Calculated properties

crystal; symmetry; method; remark; ΔEf [eV per atom]
Al3Co4C2; P4/mmm, no. 123; PBE; -; 0.0
Sn7Se6Te; C2/m, no. 12; LDA; -; -0.4
NbLaBa2O6; C2/m, no. 12; PBEsol; -; -3.1
CdSnO2; P4mm, no. 99; LDA; -; -1.1
ScGaAl2N4; Pm; PET-OMat-S (machine-learned potential); -; -1.2
Pd4HfCaP4; C2/m, no. 12; r2SCAN; -; -0.8
Pt2Si3C3Sn2; R3m, no. 160; rev-vdW-DF2; -; 0.1
GaB5N3P3; Amm2, no. 38; LDA; -; -0.2
Co8NbAl2W; P3m1, no. 156; PBEsol; -; -0.2
AuLi2KO2; Imm2, no. 44; MACE-MPA-0 (machine-learned potential); -; -1.1
Sn2S3Se; P3m1, no. 156; LDA; doubtful: it includes the strain energy of another functional's geometry; -0.5
ReSSe; P-6m2; PBE+D3(BJ); -; -0.2
Ga2V3N; P4132, no. 213; TPSS; doubtful: it includes the strain energy of another functional's geometry; -0.7
Hf2PbCaO6; Amm2, no. 38; r2SCAN; -; -3.3
Pd2GeSi; Pmn21, no. 31; r2SCAN; doubtful: it includes the strain energy of another functional's geometry; -0.5
GeBi2SeTe3; Imm2, no. 44; r2SCAN; -; -0.1
InCdS2Cl; P2/m, no. 10; PET-MAD-S 1.6 (machine-learned potential); -; -0.8
HgZnMgTe3; C222, no. 21; PBEsol; -; -0.4
Ga3PAsSb; P3m1, no. 156; SevenNet-l3i5 (machine-learned potential); -; -0.3
W3Ta3C5; Cm, no. 8; r2SCAN; -; -0.3
Mn2ScO4; Imma, no. 74; PBE+U; -; -2.7
Mg6WTeO12; R-3; r2SCAN; -; -2.6
CoNiSi; Pnma, no. 62; PET-OMat-S (machine-learned potential); -; -0.5
SnSi3O8; Cmmm; PBE; -; -2.2